With r2SCAN, we obtain for trigonal Nb2C (diniobium carbide) (P-3m1, trigonal) ((11-20) biaxial strain, ε = -1%) a strain component in the direction normal to (11-20) of 0.665 %. Calculations on tetragonal Cu3AsS4 (I-42m, tetragonal) ((100) biaxial strain, ε = +1.2%) with PBEsol yield a density of states within about 0.2 eV of the Fermi energy of 0.177 states/eV per atom, an E_strained − E_unstrained of 1.410 meV per atom and an avg. in-plane stress (+ = tension) of 1.110 GPa. With PET-OMat-S (machine-learned potential), we obtain for V11Mn (Immm) an average volume per atom of 13.1 Å3/atom. Calculations on orthorhombic ZrTaNb6 (Amm2, orthorhombic) with HSE06 yield a density of states within about 0.2 eV of the Fermi energy of 1.102 states/eV per atom. Calculations on Mg4CoPd2Ag (R-3m) with PET-OMat-S (machine-learned potential) (remark: not the ground state) yield a C44 of 19.55 GPa, a Poisson's ratio (Voigt–Reuss–Hill average) of 0.383, a polycrystalline P-wave velocity of 4.157 km/s, an aggregate shear-wave velocity VS of 1.812 km/s and a θD from elastic constants of 240.7 K. Calculations on monoclinic Ba2Bi2O5 (P2_1/c, monoclinic) (under uniaxial strain of +1.5% in the [010] direction) with SevenNet-0+D3(BJ) (machine-learned potential) yield an E_strained − E_unstrained of 0.819 meV per atom and an applied uniaxial stress (σ > 0 for tension) of 0.948 GPa. Calculations on triclinic Ag3AuSb4Te4 (P-1, triclinic) (P-1-type order, 50% pairs of dissimilar atoms) with PBEsol yield an E_form of -0.01 eV/atom. With PBE0-1/3, we obtain for trigonal Ga4Al4P5As3 (P3m1, trigonal) a calculated energy band gap of 2.94 eV. Calculations on monoclinic MoAs2 (molybdenum diarsenide) (C2/m, monoclinic) with r2SCAN+rVV10 yield a calculated energy band gap of 0.00 eV. Measurements on it find a band gap of 0 eV (a metal, no gap). With TPSS, we obtain for orthorhombic Ag2SiSeTe2 (Cmc2_1, orthorhombic) ((100) biaxial strain, ε = +1.6%) (remark: doubtful: the gap is so narrow that the bands may be inverted) an orientationally averaged effective hole mass (harmonic average) of 0.609 m_e. With r2SCAN, we obtain for tetragonal MnRu4Ge3 (I4/mmm, tetragonal) a density of states within about 0.4 eV of the Fermi energy of 0.441 states/eV per atom, a modulus of rigidity (Hill average) of 70.16 GPa, a polycrystalline Young's modulus (Hill) of 190.9 GPa, a largest on-site spin moment of 3.612 μ_B, a Poisson's ratio (Voigt–Reuss–Hill average) of 0.361 and a polycrystalline P-wave velocity of 5.558 km/s. Calculations on tetragonal Pt3CuNiAl3 (I4mm, tetragonal) ((100) biaxial strain, ε = -1%) with r2SCAN yield a lattice constant c of 14.36 Å, a mass per unit volume of 11.82 g/cc, a mean nearest-neighbor separation of 2.508 Å, a shortest Ni nearest-neighbour distance of 2.501 Å, a distance from Ni to its farthest first-shell neighbor of 2.851 Å and a strain component in the direction normal to (100) of 1.030 %. With PBEsol, we obtain for Rb4OsO4 (C2/m) an E_form of -1.29 eV/atom. With r2SCAN+D3(BJ), we obtain for tetragonal Cs2GeCl3Br (I4mm, tetragonal) an E_form of -1.74 eV/atom. Calculations on L12 titanium trialuminide (Pm-3m, cubic) with mBEEF yield an average volume per atom of 15.4 Å3/atom. Calculations on trigonal W5MoN6 (P3m1, trigonal) with HISS+SOC yield a density of states within about 0.4 eV of the Fermi energy of 0.503 states/eV per atom. With HSE06, we obtain for hexagonal ZrPdGe (P6_3mc, hexagonal) an aggregate shear-wave velocity VS of 2.866 km/s and a θD from elastic constants of 366.1 K. Calculations on trigonal Zn3STe2 (P3m1, trigonal) (under uniaxial strain of +1% in the [1-100] direction) with r2SCAN yield a calculated direct band gap of 0.723 eV. Calculations on monoclinic cobalt monogermanide (C2/m, monoclinic) with PBEsol yield an average volume per atom of 12.8 Å3/atom. Calculations on trigonal Ir5Al7 (P3m1, trigonal) (in the Ir5Co7 lattice) with mBEEF yield a density of states within about 0.4 eV of the Fermi energy of 0.399 states/eV per atom. With GFN1-xTB (tight binding), we obtain for tetragonal AlB4N5 (I-4, tetragonal) a calculated direct band gap of 4.822 eV. With PBEsol, we obtain for trigonal BaAl2Ti2O8 (P-3, trigonal) a calculated energy band gap of 4.75 eV. With r2SCAN+rVV10, we obtain for monoclinic H4NiO2F2 (C2/m, monoclinic) an average volume per atom of 7.7 Å3/atom. With r2SCAN, we obtain for magnetite (Fe3O4) (Fd-3m) (+2% uniaxial strain along [110], other dimensions held) a density of states within about 0.4 eV of the Fermi energy of 0.425 states/eV per atom, a spin polarization near the Fermi level of -65.66 %, a largest on-site spin moment of 3.843 μ_B, an E_strained − E_unstrained of 0.055 meV per atom and an applied uniaxial stress (σ > 0 for tension) of 4.083 GPa. Measurements on unstrained Fe3O4 (Fd-3m) find an ordered moment of 3.82 μB (for Fe, A site, polarized neutron diffraction).